DFT results

At the r²SCAN+rVV10 level, Ni3P2Se8 [P-3m1] shows a C11 of 37.9 GPa, a C12 of 13.4 GPa, a C13 of 18.6 GPa, a C33 of 21.3 GPa, a C44 of 16.6 GPa and a C14 of 2.6 GPa.
At the r2SCAN level, Li6WO6 [R-3] shows a m_h (∥ ab) of 3.2 m0 and a m_h* (∥ c) of 4.2 m0.